Simulation summary

formula & space group & case & functional & remark & result \\
\hline
Ti3Ga & Pm-3n & neutral Ga vacancy, 32-atom cell & PBEsol & - & density of states N(E) averaged over approximately E$_F$ ± 0.4 eV 1.319 states/eV per atom \\
Ti-Ta-Mo compound TiTaMo$_2$ & P4/mmm, #123 & vanadium at the Ta position, 1 out of 8 & r²SCAN & - & density of states N(E) averaged over approximately E$_F$ ± 0.4 eV 1.172 states/eV per atom \\
K$_2$MoO$_2$S$_2$ (potassium dioxodithiomolybdate) & C2/c, #15 & neutral O vacancy, 28-atom supercell & r2SCAN+D3(BJ) & - & calculated widest gap in the density of states around E$_F$ 0.749 eV; calculated occupied-unoccupied gap 0.749 eV \\
RbK2Bi & P-6m2 & (11-20) slab, 9.3 Å film & PBEsol & doubtful & E$_{vac}$ − E$_F$ 2.68 eV \\
Ca-Mg-Al compound Ca$_3$Mg$_2$Al$_7$ & C2/m, #12 & Ga at the Al position (6-fold site), 1 out of 21 & HSE06 & - & density of states N(E) averaged over approximately E$_F$ ± 0.4 eV 0.361 states/eV per atom \\
Co-Cu compound Co$_5$Cu$_2$ & R$\bar{3}$m, #166 & (11$\bar{2}$0)-oriented surface, 6.2-Å-thick slab & BEEF-vdW & doubtful: it includes the strain energy of another functional's geometry & surface energy γ 2.18 J m⁻² \\
ThFe4P12 & Im-3 & - & HSE06 & - & calculated widest gap in the density of states around E$_F$ 1.165 eV; calculated occupied-unoccupied gap 1.165 eV \\
barium magnesium oxide BaMgO$_2$ & P4/nmm, #129 & (100)-oriented surface, 9.8-Å-thick slab & HSE06 & - & calculated minimum direct band gap 3.889 eV \\
Ti$_3$Nb$_3$C$_2$N$_4$ & Pm, #6 & neutral N vacancy (next to 5 Nb and 1 Ti), 24-atom supercell & PBEsol & - & mean outward relaxation of the nearest neighbours around the defect 0.015 Å; largest host-atom relaxation distance 0.039 Å \\
cadmium zinc sulfide Cd$_7$ZnS$_8$ & Imm2, #44 & Tl at the Cd position (site 3 of 4), 1 out of 14 & HSE06 & - & calculated occupied-unoccupied gap 0.000 eV \\
Ca-In-Bi compound CaIn$_2$Bi$_2$ & P6$_3$/mmc, #194 & (0001)-oriented surface, 9.2-Å-thick slab & r²SCAN & - & E$_{vac}$ − E$_F$ 4.05 eV \\
HfTiS4 & C2/m & - & rVV10 & - & bulk modulus B 41 GPa \\
Zr-Sc-Co-Al compound ZrScCo$_4$Al$_2$ & P4/mmm, #123 & - & HSE12s & doubtful & atomic volume 15.6 A^3/atom \\
V5W4Cr & P4/mmm & - & PBEsol & - & atomic volume 13.8 A^3/atom \\
GaPSSe$_3$ & P1, #1 & Cl at the S position, 1 out of 6 & r2SCAN0 & - & calculated widest gap in the density of states around E$_F$ 2.270 eV; calculated occupied-unoccupied gap 2.270 eV; net spin magnetisation per cell 1 Bohr magnetons; maximum local spin moment 0.252 Bohr magnetons \\
spinel cadmium aluminum oxide & Fd$\bar{3}$m, #227 & - & HSE06 & - & calculated band gap 4.50 eV \\
TeSe$_2$ & C2/m, #12 & 2D form, thickness of 3 layers & rVV10 & - & effective mass of electrons 0.20 m_0 \\
potassium copper antimonide K$_2$CuSb & Cmcm, #63 & - & r²SCAN & - & ΔE$_f$ -0.41 eV per atom \\
RuB & P-6m2 & (11-20) surface, 5.7 Å film & optPBE-vdW & - & density of states N(E) averaged over approximately E$_F$ ± 0.2 eV 0.700 states/eV per atom \\
Fe$_6$Ga$_4$Si$_3$Ge$_5$ & Amm2, #38 & - & optPBE-vdW & doubtful: it includes the strain energy of another functional's geometry & ΔE$_f$ -0.08 eV per atom \\
HfZr3V2N6 & P-1 & neutral N interstitial, 24-atom cell & rev-vdW-DF2 & - & density of states N(E) averaged over approximately E$_F$ ± 0.4 eV 0.348 states/eV per atom \\
Ta5Ru3 & P4/mmm & (110) surface, 6.7 Å film & HISS & doubtful: it includes the strain energy of another functional's geometry & surface energy γ 2.86 J m⁻² \\
Ca-Co-Ga compound CaCoGa$_4$ & Pmma, #51 & (001)-oriented surface, 20.3-Å-thick slab & PBEsol & - & E$_{vac}$ − E$_F$ 3.24 eV \\
Cu$_4$Zn$_2$Sn$_2$SeS$_3$Te$_4$ & Cm, #8 & - & HSE06 & - & calculated band gap 0.34 eV \\